Crystal, Space group, Case, Method, Remark, Yttrium-89 principal hyperfine coupling closest to zero [MHz], Yttrium-89 principal hyperfine coupling of intermediate magnitude [MHz], ⁸⁹Y hyperfine A-tensor eigenvalue of largest magnitude [MHz]
monoclinic HfO2, "P21/c, No. 14", "Li_{i}-Y_{Hf} pair, charge +1, spin 1/2, about C1 symmetry, nucleus: Y with 7 O at 2.16 to 2.35 Å, part of the defect, 2.28 Å from the atom with the most spin", HSE06, "a lower, rearranged state exists; the isotropic part lacks core polarization", 3.17, 3.86, 4.23
alpha-Al2O3, "R-3c, No. 167", "Y_{Al}-Mg_{Al} pair, charge 0, spin 1/2, about C1 symmetry, nucleus: Y with 8 O at 2.07 to 3.05 Å, part of the defect, 4.12 Å from the atom with the most spin", HSE06, the isotropic part lacks core polarization, -9.58, -9.66, -23.3
hexagonal La2O3, "P-3m1, No. 164", "Vac_{O}-Y_{La} pair, charge +1, spin 1/2, on the O site with 6 La at a mean 2.73 Å, about Cs symmetry, nucleus: Y with 6 O at 2.19 to 2.61 Å, part of the defect, 3.97 Å from the atom with the most spin", HSE06, the isotropic part lacks core polarization, -14.3, -14.6, -22.0